{"compound": "ordered Hg₀.₇₅Zn₀.₂₅Te", "space_group": "Pm, No. 6", "system": "-3.6% uniaxial deformation along [100]", "method": "AM05", "computed energy gap [eV]": 0.0}
{"compound": "CoN", "space_group": "F-43m, No. 216", "system": "-3% uniaxial deformation along [110]", "method": "DFT (PBEsol)", "lowest zone-center optical phonon frequency (negative if imaginary) [cm-1]": 630.6}
{"compound": "Be₂PbS₃", "space_group": "P-3m1, No. 164", "method": "PET-MAD-S 1.6 (machine-learned potential)", "formation energy from the elements [eV/atom]": -0.5}
{"compound": "Ti₂SiGeO₈", "space_group": "I-4m2, No. 119", "method": "SevenNet-l3i5+D3(BJ) (machine-learned potential)", "cell volume per atom [A^3/atom]": 10}